DFT (r2SCAN) predicts that oxygen trapped by the aluminum vacancy in intermetallic Ni3Al in Pm-3m, #221 (4 Ni and 1 Al around the oxygen atom) (remark: run without spin, though r2SCAN would give the crystal moments) has a lowest of the three local vibrational mode energies of O (host atoms fixed) of 41 meV, an O vibrational energy ħω (middle of three modes, frozen host lattice) of 67 meV and a highest vibrational mode energy ħω of O (host atoms fixed) of 67 meV.